Simulation summary

| Compound | Space group | Case | Functional | Remark | Result |
|---|---|---|---|---|---|
| InAs (indium(III) arsenide) | #216 | tensile axis [100], superimposed isotropic tension held at 2 GPa, remaining stresses relaxed, with the hydrostatically expanded crystal as the stress and strain reference | r2SCAN meta-GGA | - | volumetric strain at a tensile strain of 30% 15.6 %; volumetric strain at a tensile strain of 32.5% 16.5 %; volumetric strain at a tensile strain of 35% 17.4 %; volumetric strain at a tensile strain of 37.5% 17.8 %; volumetric strain at a tensile strain of 40% 16.9 % |
| reaction SiH3CH3* → CH3* + SiH3* on Si-terminated NbSi2(10-12) precovered with 7.8 CH3 per nm² | - | supercell area of 1.53 nm² | harmonic transition-state theory on RPBE//rev-vdW-DF2 | the surface itself rearranges; the layer rearranges into a higher form than its reference, and a lower one may exist; the barrier may be far too high, as the path may not begin at the reactant's lowest pose; may include a further rebuilding of the surface; only an estimate, as no saddle converged | log10 of the reverse rate constant in s⁻¹ at 300 °C, per site at unit coverages 2.8 |